With r²SCAN, we obtain for the platinum selenide Pt$_{3}$Se$_{4}$ (R$\bar{3}$m, #166) an rms electron velocity at the Fermi level of 6.21 10⁵ m/s, an a-axis plasma frequency of 4.51 eV, an intraband plasma frequency for b-axis polarisation of 4.51 eV and a plasma frequency ω$_{p}$ along c of 2.72 eV.
With r²SCAN, we obtain for the tantalum niobium carbide Ta$_{4}$Nb$_{2}$C$_{5}$ (C2/m, #12) an rms electron velocity at the Fermi level of 4.63 10⁵ m/s, an a-axis plasma frequency of 4.10 eV, an intraband plasma frequency for b-axis polarisation of 3.98 eV and a plasma frequency ω$_{p}$ along c of 3.50 eV.
Calculations on the titanium niobium sulfide TiNbS$_{3}$ (P3m1, #156) with r²SCAN yield an rms electron velocity at the Fermi level of 2.56 10⁵ m/s, an a-axis plasma frequency of 1.72 eV, an intraband plasma frequency for b-axis polarisation of 1.72 eV and a plasma frequency ω$_{p}$ along c of 0.59 eV.
With r²SCAN, we obtain for the calcium copper silicide CaCu$_{4}$Si$_{3}$ (P4/mmm, #123) an rms electron velocity at the Fermi level of 7.75 10⁵ m/s, an a-axis plasma frequency of 6.29 eV, an intraband plasma frequency for b-axis polarisation of 6.29 eV and a plasma frequency ω$_{p}$ along c of 5.29 eV.
With r²SCAN, we obtain for the strontium holmium telluride SrHo$_{2}$Te$_{3}$ (P$\bar{3}$m1, #164) an rms electron velocity at the Fermi level of 5.16 10⁵ m/s and an intermediate-to-minimum plasma frequency ratio of 2.6.
With r²SCAN, we obtain for the thallium telluride TlTe$_{2}$ (P$\bar{3}$m1, #164) an rms electron velocity at the Fermi level of 10.12 10⁵ m/s.
With r²SCAN, we obtain for the rubidium barium bismuth oxide Rb$_{6}$BaBi$_{7}$O$_{21}$ (R$\bar{3}$, #148) an rms electron velocity at the Fermi level of 4.17 10⁵ m/s, an a-axis plasma frequency of 1.79 eV, an intraband plasma frequency for b-axis polarisation of 1.79 eV and a plasma frequency ω$_{p}$ along c of 2.12 eV.
With r²SCAN, we obtain for the tantalum beryllium boride Ta$_{2}$BeB$_{2}$ (P4/mbm, #127) an rms electron velocity at the Fermi level of 5.32 10⁵ m/s, an a-axis plasma frequency of 5.25 eV, an intraband plasma frequency for b-axis polarisation of 5.25 eV and a plasma frequency ω$_{p}$ along c of 4.63 eV.
Calculations on L12 TiPd3 (Pm-3m) with r²SCAN yield an rms electron velocity at the Fermi level of 3.57 10⁵ m/s, an a-axis plasma frequency of 2.63 eV, an intraband plasma frequency for b-axis polarisation of 2.63 eV and a plasma frequency ω$_{p}$ along c of 2.63 eV.
With r²SCAN, we obtain for the Cu-Zn-Ga compound Cu$_{3}$Zn$_{2}$Ga (Pmma, #51) an rms electron velocity at the Fermi level of 11.70 10⁵ m/s, an a-axis plasma frequency of 8.72 eV, an intraband plasma frequency for b-axis polarisation of 7.93 eV and a plasma frequency ω$_{p}$ along c of 7.74 eV.
With r²SCAN, we obtain for the tin antimonide Sn$_{4}$Sb (R$\bar{3}$m, #166) an rms electron velocity at the Fermi level of 10.98 10⁵ m/s, an a-axis plasma frequency of 7.24 eV, an intraband plasma frequency for b-axis polarisation of 7.24 eV and a plasma frequency ω$_{p}$ along c of 6.22 eV.
Calculations on the hafnium zirconium nitride Hf$_{3}$ZrN$_{4}$ (P6$_{3}$/mmc, #194) with r²SCAN yield an rms electron velocity at the Fermi level of 5.89 10⁵ m/s, an a-axis plasma frequency of 3.80 eV, an intraband plasma frequency for b-axis polarisation of 3.80 eV and a plasma frequency ω$_{p}$ along c of 4.24 eV.
Calculations on the yttrium bismuth telluride Y$_{6}$Bi$_{5}$Te$_{7}$ (Pmm2, #25) with r2SCAN+rVV10 yield an rms electron velocity at the Fermi level of 6.80 10⁵ m/s, a smallest principal value of the plasma frequency tensor of 1.29 eV, a product of bulk resistivity and mean free path along the most favourable axis of 21.7 10⁻¹⁶ Ω m², a worst-axis ρλ product of 134.3 10⁻¹⁶ Ω m², a plasma frequency maximized over polarization directions of 4.43 eV and a plasma frequency spread Δω$_{p}$ (max − min) of 3.15 eV.
With r²SCAN, we obtain for the Ca-In compound Ca$_{2}$In (Pnma, #62) an rms electron velocity at the Fermi level of 2.66 10⁵ m/s, an a-axis plasma frequency of 2.13 eV, an intraband plasma frequency for b-axis polarisation of 1.92 eV and a plasma frequency ω$_{p}$ along c of 1.56 eV.
With r²SCAN, we obtain for the Au-Hg compound Au$_{3}$Hg (P$\bar{3}$m1, #164) an rms electron velocity at the Fermi level of 12.94 10⁵ m/s, an a-axis plasma frequency of 7.45 eV, an intraband plasma frequency for b-axis polarisation of 7.45 eV and a plasma frequency ω$_{p}$ along c of 8.28 eV.
Calculations on the Nb-W compound NbW$_{3}$ (Pm$\bar{3}$n, #223) with r²SCAN yield an rms electron velocity at the Fermi level of 3.85 10⁵ m/s.
With r²SCAN, we obtain for the barium zinc silicide BaZnSi$_{5}$ (Pnma, #62) an rms electron velocity at the Fermi level of 3.72 10⁵ m/s, an a-axis plasma frequency of 0.52 eV, an intraband plasma frequency for b-axis polarisation of 2.28 eV and a plasma frequency ω$_{p}$ along c of 0.86 eV.
With r²SCAN, we obtain for ScPo (Fm$\bar{3}$m, #225) an rms electron velocity at the Fermi level of 4.19 10⁵ m/s, an a-axis plasma frequency of 3.79 eV, an intraband plasma frequency for b-axis polarisation of 3.79 eV and a plasma frequency ω$_{p}$ along c of 3.79 eV.
With r²SCAN, we obtain for the Ag-Zn compound AgZn$_{3}$ (Pmmn, #59) an rms electron velocity at the Fermi level of 13.28 10⁵ m/s, an a-axis plasma frequency of 8.30 eV, an intraband plasma frequency for b-axis polarisation of 8.74 eV and a plasma frequency ω$_{p}$ along c of 7.53 eV.
Calculations on the Ta-Ru compound TaRu (P4/mmm, #123) with r²SCAN yield an rms electron velocity at the Fermi level of 5.61 10⁵ m/s.
Calculations on Nb2OF4 (Im-3m) with r²SCAN yield an rms electron velocity at the Fermi level of 2.61 10⁵ m/s, an a-axis plasma frequency of 2.19 eV, an intraband plasma frequency for b-axis polarisation of 2.19 eV and a plasma frequency ω$_{p}$ along c of 2.19 eV.
With r²SCAN, we obtain for Bi3Te4 (R-3m) an rms electron velocity at the Fermi level of 7.06 10⁵ m/s, an a-axis plasma frequency of 4.73 eV, an intraband plasma frequency for b-axis polarisation of 4.73 eV and a plasma frequency ω$_{p}$ along c of 3.07 eV.
With r²SCAN, we obtain for the copper sulfide CuS$_{2}$ (R3m, #160) an rms electron velocity at the Fermi level of 4.93 10⁵ m/s, an a-axis plasma frequency of 4.13 eV, an intraband plasma frequency for b-axis polarisation of 4.13 eV and a plasma frequency ω$_{p}$ along c of 3.67 eV.
Calculations on MgTaN2 (P63/mmc) with r²SCAN yield an rms electron velocity at the Fermi level of 3.59 10⁵ m/s, an a-axis plasma frequency of 2.83 eV, an intraband plasma frequency for b-axis polarisation of 2.83 eV and a plasma frequency ω$_{p}$ along c of 2.27 eV.
With r²SCAN, we obtain for the Ag-Zn-Ga compound Ag$_{3}$Zn$_{4}$Ga (P$\bar{6}$m2, #187) an rms electron velocity at the Fermi level of 12.44 10⁵ m/s, an a-axis plasma frequency of 7.27 eV, an intraband plasma frequency for b-axis polarisation of 7.27 eV and a plasma frequency ω$_{p}$ along c of 7.92 eV.
Calculations on Rb2LiHgF6 (Fm-3m) with r²SCAN yield an rms electron velocity at the Fermi level of 1.18 10⁵ m/s, an a-axis plasma frequency of 1.04 eV, an intraband plasma frequency for b-axis polarisation of 1.04 eV and a plasma frequency ω$_{p}$ along c of 1.04 eV.
Calculations on the Hf-Zr-Ni compound HfZr$_{5}$Ni$_{3}$ (Fmmm, #69) with r²SCAN yield an rms electron velocity at the Fermi level of 2.21 10⁵ m/s, an a-axis plasma frequency of 2.47 eV, an intraband plasma frequency for b-axis polarisation of 2.76 eV and a plasma frequency ω$_{p}$ along c of 2.28 eV.
Calculations on Ag3Ge (Pmmn) with r²SCAN yield an rms electron velocity at the Fermi level of 9.36 10⁵ m/s, an a-axis plasma frequency of 5.77 eV, an intraband plasma frequency for b-axis polarisation of 6.37 eV and a plasma frequency ω$_{p}$ along c of 5.76 eV.
Calculations on the magnesium titanium nitride MgTi$_{3}$N$_{4}$ (Cmmm, #65) with r²SCAN yield an rms electron velocity at the Fermi level of 5.42 10⁵ m/s, an a-axis plasma frequency of 5.01 eV, an intraband plasma frequency for b-axis polarisation of 4.97 eV and a plasma frequency ω$_{p}$ along c of 4.98 eV.
With r²SCAN, we obtain for the scandium zirconium carbide ScZr$_{3}$C$_{4}$ (Pm$\bar{3}$m, #221) an rms electron velocity at the Fermi level of 6.67 10⁵ m/s, an a-axis plasma frequency of 4.92 eV, an intraband plasma frequency for b-axis polarisation of 4.92 eV and a plasma frequency ω$_{p}$ along c of 4.92 eV.
With r²SCAN, we obtain for BC (Fm$\bar{3}$m, #225) an rms electron velocity at the Fermi level of 14.10 10⁵ m/s, an a-axis plasma frequency of 13.56 eV, an intraband plasma frequency for b-axis polarisation of 13.56 eV and a plasma frequency ω$_{p}$ along c of 13.56 eV.
Calculations on the tin arsenide Sn$_{3}$As$_{2}$ (R$\bar{3}$m, #166) with r²SCAN yield an rms electron velocity at the Fermi level of 9.62 10⁵ m/s, an a-axis plasma frequency of 4.85 eV, an intraband plasma frequency for b-axis polarisation of 4.85 eV and a plasma frequency ω$_{p}$ along c of 5.76 eV.